Simulation summary

Hg$_2$P$_2$O$_7$·2H$_2$O (space group P-1) was studied in DFT-r2SCAN, where its effective mass of electrons equals 0.52 mₑ.